According to ωB97M-V//r2SCAN+rVV10, the reaction benzaldehyde → C7H6O(CH3)* (in which the surface's Si-C bond parts, with what it took from the surface in brackets) on methyl-functionalized amorphous SiO2 (model of SiOCH) with 2.8 Si-CH3/nm² and 1.4 OH/nm² (1.45 nm² of surface per supercell) (remark: r2SCAN+rVV10 missed its lab check on barriers; one patch of a glass that a learned potential made; the slab may have a lower form) has an E_TS relative to the separated reactants of 2.28 eV.

At the rev-vdW-DF2//r2SCAN+rVV10 level, the reaction HfCp(NMe2)3 → C11H22HfN3* + H* (by C-H scission; HfCp(NMe2)3 = (cyclopentadienyl)tris(dimethylamido)hafnium) at a full inhibitor layer of aniline (bound by aniline → C6H6N* + ½ H2; 1.9 per nm²) on clean Ru(0001) surface (1.57 nm² of surface per supercell) (remark: not checked against measurements) shows an E_TS relative to the separated reactants of -0.23 eV, a transition-state energy relative to the adsorbed state of 0.71 eV, an inhibitor-induced shift in transition-state energy (inhibited minus uninhibited surface, each at its best site) of 2.10 eV and a ΔE_r for forming the adsorbed products from the non-interacting reactants of -1.05 eV.